First-principles data

At the DFT-r2SCAN level, AlLiSi2Th2 (space group P-6m2) shows an electrical resistivity at 300 K of 24.7 micro-ohm cm.